Computed values

Formula	System	Theory	Mean bond length from Hf to the ligand's alcohol O [Å]	Mean coordination bond length ⟨Hf–O(carboxyl)⟩ [Å]	Average Hf–OH bond length [Å]	Average Hf–OH₂ bond length [Å]	Number of H-bonds donated to outer-shell waters	Number of H-bonds accepted from outer-shell waters
[Hf(C$_6$H$_5$O$_7$)(OH)(H$_2$O)$_3$] (solvent: water)	capped trigonal prismatic, singlet, ligand bound by 1 alcohol O and 2 carboxyl O, protonated at carboxyl O; ligand, in any protonation state: citrate	B3LYP-D4/C-PCM with 12 explicit outer waters	2.116	2.186	2.071	2.208	6	8